{"formula": "MgPm2Se4", "sg": "Fd-3m", "xc": "r2SCAN+rVV10", "B_0 [GPa]": 55}
{"formula": "MgNiSc", "sg": "P-62m", "xc": "r2SCAN meta-GGA", "B_0 [GPa]": 83}
{"formula": "quadruple perovskite CaCu3O12Ru4", "xc": "GGA-PBEsol", "B_0 [GPa]": 247}
{"formula": "C3Hf2V2", "sg": "R-3m", "xc": "r2SCAN meta-GGA", "B_0 [GPa]": 226}